tetragonal InPO4 in I4_1/amd, No. 141 by DFT (r2SCAN) => shear modulus G 67 GPa, Young's modulus 177 GPa
trigonal mercury bismuth arsenide HgBiAs in P3m1, No. 156 by r2SCAN+rVV10 => shear modulus G 14 GPa, Young's modulus 36 GPa
orthorhombic KP4N7 in Pnma, No. 62 by DFT (r2SCAN) => shear modulus G 90 GPa, Young's modulus 219 GPa
Tl4RhRu3O14 in R-3m by DFT (r2SCAN) => shear modulus G 83 GPa, Young's modulus 215 GPa